Computed values

Sn3S2Se4, gallium atom occupying a tin lattice site (Ga_{Sn}) (next to 3 S and 3 Se) in a sheet, 1 in 9 / GGA-PBE / workfunction: 6.08 eV
CdO in Fm-3m, P substituting for O, 1 in 16 / SevenNet-l3i5 (machine-learned potential) / energy of substitution: 3.22 eV
Sr2FeH6 in Fm-3m, #225, neutral hydrogen-site vacancy (V_{H}), 36-atom cell, from the pure elements / PET-OMat-S+D3(BJ) (machine-learned potential) / defect formation energy: 1.64 eV
Bi2Te3 in R-3m, #166 / GLLB-SC / electron band mass: 0.11 m_e; vs expt.: electron mass = 0.58 m_e (tetradymite, density-of-states)